Simulation summary

HSE predicts that Si substituting for As in Cs2Al2As2O9 in P-1 (1 in 4) has a theoretical widest gap in the density of states around E_F of 3.298 eV, a theoretical energy gap between occupied and unoccupied states of 2.648 eV, a total spin moment m_s of the cell of 1 μ_B and a maximum spin magnetic moment on a single atom of 0.713 μ_B.
r²SCAN predicts that CuPtLa2Ge4 in Amm2 has an average volume per atom of 21 A^3/atom.
HSEsol predicts that Pb6S2Se3Te in P3m1 has a theoretical widest gap in the density of states around E_F of 0.800 eV and a theoretical energy gap between occupied and unoccupied states of 0.800 eV.
r²SCAN gives Mn2Zr2CGe2 in I4/mmm an average volume per atom of 16 A^3/atom.
HSE predicts that a (001)-oriented film of NiTi3 (~8 Å thick, outermost Ni replaced by Cu) has an average DOS within approximately ±0.2 eV of the Fermi level of 0.883 states/eV per atom.
r²SCAN predicts that the (110) surface of FeBiO4 in I41md (4.8 Å film) has an average nearest-neighbour interatomic distance of 1.818 Å, a slab thickness d between the centres of the outermost atoms of 4.153 Å and a shortest interatomic contact of 1.688 Å.
r²SCAN predicts that NiCu3Co2W2 in Fmmm has a bulk modulus B of 239 GPa.
GGA-PBEsol predicts that a (10-10)-oriented film of AuCaSb (thickness t ≈ 8 Å) has a valence band maximum below the vacuum level of 4.3 eV.
HSE gives GaAl3Co2Ir4Hf2Ti4 in Fmm2 a theoretical energy band gap of 0.0 eV.
r²SCAN predicts that the neutral point defect V_Al (4-fold site) in Al2In4N5As in Cm (36-atom supercell) has an average DOS within approximately ±0.4 eV of the Fermi level of 0.157 states/eV per atom.
SevenNet-l3i5 (machine-learned potential) predicts that a (100) slab of Rh2PrSi2 in I4/mmm (film thickness 4.0 Å) has a surface energy σ of 1.5 J m⁻².
GGA-PBEsol predicts that Pt substituting for Al in delafossite CuAlO2 in R-3m (1 in 16) has a theoretical widest gap in the density of states around E_F of 1.277 eV and a theoretical energy gap between occupied and unoccupied states of 0.000 eV.